{"compound": "gaseous PMe2Ph", "system": "name: dimethyl(phenyl)phosphine", "method": "ωB97X-D3(BJ)", "shortest P-C distance (center to ligand) [Å]": 1.833, "longest P-C distance (center to ligand) [Å]": 1.842, "smallest C-P-C angle [degrees]": 99, "largest C-P-C angle [degrees]": 102}
{"compound": "(11-23) symmetric tilt boundary about the [1-100] axis in hexagonal close-packed Hf", "method": "DFT-r2SCAN", "remark": "not checked against measurements; the boundary is a wide layer", "work of separation [J/m²]": 3.45}
{"compound": "Ti(cyclo[CCHCHCHCHCH]) adsorbed on Si-terminated C49-TiSi2(021) (axes a < c < b)", "method": "rev-vdW-DF2", "shortest bond from adsorbate Ti to surface Si [Å]": 2.50, "shortest bond from adsorbate Ti to surface Ti [Å]": 2.88, "shortest bond from adsorbate C to surface Si [Å]": 1.93, "longest Ti-C bond length within the adsorbate [Å]": 2.43, "longest C-C bond length within the adsorbate [Å]": 1.42}
{"compound": "zinc-blende Si0.5Ge0.5", "system": "germanium vacancy (V_Ge), an ordered alloy, charge -2, spin 1, about D2d symmetry, nucleus: Ge with 4 Si at 2.41 to 2.51 Å, 2.51 Å from the atom with the most spin, mean of 4 alike", "method": "DFT-HSE06", "remark": "a lower, rearranged state exists; the state is in doubt; the isotropic part lacks core polarization", "principal ⁷³Ge hyperfine value (smallest in size) [MHz]": -15.8, "principal ⁷³Ge hyperfine value (middle in size) [MHz]": -16.4, "principal ⁷³Ge hyperfine value (largest in size) [MHz]": -20.7}
{"compound": "the gas-phase reaction Al(CH3CH(CH2)CH3)3 → Al(CH3CH(CH2)CH3)2(CH3) + CH3CHCH2", "method": "PBE0-D3(BJ)", "remark": "not checked against measurements", "reaction enthalpy at 298 K [kJ/mol]": 90.9, "reaction entropy at 298 K and 1 bar [J/(mol K)]": 210}
{"compound": "gaseous Rh(C2H4)⁻", "system": "singlet, anion of: (ethylene)rhodium", "method": "r2SCAN-D4//ωB97X-D3(BJ)", "electronic energy of the triplet relative to the singlet [eV]": 0.32}
{"compound": "gaseous InMe2(OiPr)", "system": "name: isopropoxodimethylindium", "method": "ωB97X-D3(BJ)", "In-C distance (center to ligand) [Å]": 2.135, "In-O distance [Å]": 2.003, "C-In-C angle [degrees]": 137, "smallest C-In-O angle [degrees]": 110, "largest C-In-O angle [degrees]": 114}
{"compound": "gas-phase reaction CrO2(NMe2)2 → CrO2(NMe2) + NMe2", "method": "CCSD(T)//PBE0-D3(BJ)", "remark": "not checked against measurements", "bond dissociation enthalpy at 298 K [kJ/mol]": 249.0}
{"compound": "gas-phase reaction Ni(hfac)2 → Ni(hfac) + hfac", "system": "hfac: hexafluoroacetylacetonato", "method": "PBE0-D3(BJ)", "remark": "a ground state's spin is unsure", "shortest Ni-O distance to the leaving ligand in the reactant [Å]": 1.910, "longest Ni-O distance to the leaving ligand in the reactant [Å]": 1.926, "total Wiberg-Mayer bond order to the leaving ligand": 0.60, "Bader charge on the leaving ligand in the reactant [e]": -0.68, "electronic dissociation energy to unrelaxed fragments [kJ/mol]": 434}
{"compound": "Ga1 Sb1", "space_group": "F-43m, No. 216", "system": "four-layer hexagonal inclusion on (111), both interfaces combined", "method": "DFT-r2SCAN", "expansion normal to the fault [Å]": 0.067, "step in an electron's potential energy across the fault (going towards the cation face) [eV]": -0.036}
{"compound": "clean α-Al2O3(0001)", "system": "reaction Al(acac)2* + Hacac(g) → Al(acac)3* + H* (on O) at a top Al atom (originally bonded to 3 O), 1.37 nm² surface cell", "method": "HSE06-D3(BJ)//r2SCAN+rVV10", "remark": "not checked against measurements; a state may be metastable; crowded by its periodic images", "reaction energy of the ligand's uptake [eV]": -2.00}
{"compound": "Cu1 Sn1 Zr1", "space_group": "Pnma, No. 62", "system": "r2SCAN cell and atomic positions, with c > a > b", "method": "DFT-r2SCAN", "mean Fermi velocity [×10⁵ m/s]": 4.50}
{"compound": "gaseous IrF3", "method": "PBE0-D3(BJ)", "dipole moment [D]": 2.08, "HOMO energy [eV]": -8.54, "computed HOMO-LUMO gap [eV]": 3.99, "zero-point energy [kJ/mol]": 15.6, "standard entropy at 298 K [J/(mol K)]": 323}
{"compound": "the aqueous cleavage of the Ge-Si bond of GeH(SiH3)F-SiH3 (a cluster model of SiGe) by water", "system": "3 further explicit waters, in pure water, an alternative to the lowest path found, direct path with no adduct", "method": "ωB97M-V/C-PCM//B3LYP-D4", "remark": "this method missed its lab check; ωB97M-V's barriers for Ge and SiGe are far above those from measured etch rates", "Gibbs energy barrier at 25 °C (largest rise from the reactants or any minimum reached first) [kJ/mol]": 178.0}
{"compound": "NH3-facilitated water attack on cluster-modeled SiO2 (Si(OH)2F-OSiH3) with Si-O bond rupture in an aqueous medium", "system": "associative pathway, 3 additional explicit waters, etchant concentration 1 mol/L", "method": "LC-ωPBE-D3(BJ)/SMD//B3LYP-D4", "remark": "this method missed its lab check", "Gibbs energy of the reactant complex relative to the separated reactants (25 °C) [kJ/mol]": 9.5, "Gibbs energy of the first transition state relative to the separated reactants (Si-O forms and H transfer, 25 °C) [kJ/mol]": 42.1, "Gibbs energy of the intermediate relative to the separated reactants (adduct, 25 °C) [kJ/mol]": 5.1, "Gibbs energy of the second transition state relative to the separated reactants (Si-O breaks, 25 °C) [kJ/mol]": 45.6, "Gibbs energy of the product complex relative to the separated reactants (25 °C) [kJ/mol]": 14.9}
{"compound": "the gas-phase dissociation In(NEtMe)2⁺ → In(NEtMe) + NEtMe⁺ (rearranged)", "method": "ωB97M-V//ωB97X-D3(BJ)", "remark": "not checked against measurements; the ion is at best metastable", "dissociation energy at 0 K [eV]": -0.19}
{"compound": "clean CoSi2(111) surface with Si–Co–Si trilayer termination", "system": "I atom (bonded to H, and to Co of the surface) of intact adsorbed HI, surface coverage 0.91 nm⁻²", "method": "PBEsol ΔSCF on r2SCAN+rVV10 geometries", "remark": "not checked against measurements; at best metastable, as a reacted form is lower", "core-level I 3d5/2 binding-energy shift (relative to I bonded to H in gaseous HI, after adding the adsorbate-free surface's work function) [eV]": -1.59}
{"compound": "α-cristobalite SiO2(101) with 4.9 single silanols per nm²", "system": "reaction O-H* + O-HfCl3* → (O)2HfCl2* + HCl (later ligand exchange; following O-H* + HfCl4 → O-HfCl3* + HCl; the grafted Hf is bonded to one O and one OH of the surface), 1.63 nm² cell", "method": "ωB97M-V//r2SCAN+rVV10", "remark": "not checked against measurements", "reaction energy (to the separated products) [eV]": 0.76, "reaction energy (to the adsorbed products, before desorption) [eV]": 0.54, "desorption energy of the gaseous product [eV]": 0.22}
{"compound": "gas-phase dissociative electron attachment e⁻ + Hf(OMe) → Hf + OCH3⁻", "method": "PBE0-D3(BJ)//ωB97X-D3(BJ)", "remark": "not checked against measurements; an atom's spin-orbit lowering may be too small", "thermochemical threshold energy at 0 K [eV]": 3.70}
{"compound": "single Cu atom on freestanding 1H-WSe2 monolayer with an Se divacancy formed by removing the top and bottom Se atoms of one column", "method": "r2SCAN+rVV10", "remark": "not checked against measurements", "barrier to pass through the sheet from where it lands [eV]": 2.35}
{"compound": "near-interfacial V_O in an amorphous HfO2/InGaZnO4 bilayer, both layers amorphous", "system": "1.1 Å into the amorphous HfO2 from interface 1, total charge +1, reaction: H in the O vacancy → the vacancy + H on a nearby anion", "method": "DFT-r2SCAN", "remark": "one path at one site in one model; may include a change elsewhere in the stack; not checked against measurements", "forward barrier [eV]": 2.65}
{"compound": "NiAs-type RhBi", "system": "DFT-r2SCAN optimised crystal structure", "method": "r2SCAN + spin-orbit coupling + Boltzmann transport with a constant mean free path", "remark": "not checked against measurements; the lattice has imaginary phonons at 295 K in one or more functionals", "transverse orbital magnetoresistance Δρ/ρ (averaged over three axes, with field times mean free path at 100 T nm) [%]": 1.0, "transverse orbital magnetoresistance Δρ/ρ (averaged over three axes, with field times mean free path at 1000 T nm) [%]": 30, "longitudinal orbital magnetoresistance Δρ/ρ (averaged over three axes, with field times mean free path at 100 T nm) [%]": 0.33, "longitudinal orbital magnetoresistance Δρ/ρ (averaged over three axes, with field times mean free path at 1000 T nm) [%]": 10}
{"compound": "gas-phase dissociative electron attachment e⁻ + Ru(chd) → Ru⁻ + chd", "system": "chd: 1,3-cyclohexadiene", "method": "ωB97M-V//ωB97X-D3(BJ)", "remark": "not checked against measurements; an atom's spin-orbit lowering may be too small", "thermochemical threshold energy at 0 K [eV]": 1.32}
{"compound": "vacuum-separated Hf0.5Zr0.5O2 (100) slab containing 6 cation layers and constructed from the monoclinic structure (space group P21/c)", "system": "Hf and Zr planes interleaved one by one, top and bottom faces each gaining 1 O as peroxide per 27 Å² cell", "method": "one-shot HSE06 on r2SCAN+rVV10 orbitals and geometries", "remark": "not checked against measurements; the k-mesh can miss a band edge", "ionisation energy (face with the higher vacuum level) [eV]": 8.54, "ionisation energy (face with the lower vacuum level) [eV]": 7.61, "electron affinity (face with the higher vacuum level) [eV]": 4.09, "electron affinity (face with the lower vacuum level) [eV]": 3.16, "computed band gap (counting any surface states) [eV]": 4.4}